Computed values

SnCaGe3O9 (No. 5) by PBEsol+D3(BJ) (remark: doubtful: it includes the strain energy of another functional's geometry) => E_mix (ref. CaGe4O9 and CaSn4O9, both C2) -18.93 meV per atom